First-principles data

r2SCAN+U shifted to the HSE06 gap run on γ-Fe₂WO₆ finished: refractive index for 589 nm light polarised parallel to the a-axis = 2.63, real part of the refractive index for E ∥ b at 589 nm = 2.51, index of refraction for c-polarized light (589 nm) = 2.58
r2SCAN+rVV10 shifted to the HSE06 gap run on tetragonal RbCaInCl₄ in I4mm, #107 finished: no(589 nm) = 1.79, index of refraction for c-polarized light (589 nm) = 1.82
r2SCAN shifted to the HSE06 gap run on monoclinic Li₂CaCeS₄ in P2/m, #10 finished: index of refraction at 52° to the a-axis for a wavelength of 589 nm = 2.49, real part of the refractive index for E ∥ b at 589 nm = 2.64, RI at 589 nm (32° from the c axis) = 2.74
r2SCAN+rVV10 shifted to the HSE06 gap run on orthorhombic C₂Cl₆ finished: refractive index for 589 nm light polarised parallel to the a-axis = 1.82, real part of the refractive index for E ∥ b at 589 nm = 1.83, index of refraction for c-polarized light (589 nm) = 1.70